First-principles data

gaseous CFCl3⁺, doublet, in loosely held pieces, cation of: trichlorofluoromethane
functional: ωB97X-D3(BJ)
C–F interatomic distance: 1.265 Å
minimum C-Cl distance: 1.627 Å

gaseous CH2FO, name: fluoromethoxy radical
functional: ωB97X-D3(BJ)
C–F interatomic distance: 1.384 Å
distance between bonded carbon and hydrogen atoms: 1.107 Å
C–O interatomic distance: 1.315 Å